First-principles data

We ran harmonic transition-state theory on RPBE//rev-vdW-DF2 on the reaction CH3CHC(C)O* + O* → CH2CHC(C)O* + OH* on Mo(321) and found that its log10 of the forward rate constant in s⁻¹ (200 °C, per site at unit coverages) is 0.9, its log10 of the forward rate constant in s⁻¹ (300 °C, per site at unit coverages) is 3.1, its log10 of the forward rate constant in s⁻¹ (400 °C, per site at unit coverages) is 4.6 and its log10 of the backward rate constant in s⁻¹ (300 °C, per site at unit coverages) is 1.9.
When the reaction Rh(C2H5)Cl2* + H* → RhCl2* + C2H6* on the Rh(111) surface is calculated with harmonic transition-state theory on optB88-vdW//rev-vdW-DF2 (remark: the same calculation in rev-vdW-DF2 missed its lab check on barriers), the log10 of the forward rate constant in s⁻¹ (200 °C, per site at unit coverages) is 4.3, the log10 of the forward rate constant in s⁻¹ (300 °C, per site at unit coverages) is 5.9, the log10 of the forward rate constant in s⁻¹ (400 °C, per site at unit coverages) is 7.0 and the log10 of the backward rate constant in s⁻¹ (300 °C, per site at unit coverages) is 4.0.
We ran harmonic transition-state theory on RPBE//rev-vdW-DF2 on the ligand dissociation step (cyclo[C(CH2CH2)CHCHCHCHCH])Ru(CHD)(ad) → cyclo[C(CH2CH2)CHCHCHCHCH](ad) + Ru(CHD)(ad) on the (10-15) facet of Ru (chd: 1,3-cyclohexadiene) (remark: a bond is so stretched that an adsorbate may be little more than its pieces; no saddle, and the path may rise further) and found that its log10 of the forward rate constant in s⁻¹ (200 °C) is 12.6, its log10 of the forward rate constant in s⁻¹ (300 °C) is 12.6 and its log10 of the forward rate constant in s⁻¹ (400 °C) is 12.5.
When Ir(C2H5)F5* → Ir(C2H4)F5* + H* on Ir(111) is calculated with harmonic transition-state theory on optB88-vdW//rev-vdW-DF2 (remark: the same calculation in rev-vdW-DF2 missed its lab check on barriers; further bonds break past the saddle), the log10 of the forward rate constant in s⁻¹ (200 °C) is 2.9, the log10 of the forward rate constant in s⁻¹ (300 °C) is 4.5, the log10 of the forward rate constant in s⁻¹ (400 °C) is 5.7 and the log10 of the backward rate constant in s⁻¹ (300 °C, per site at unit coverages) is 1.6.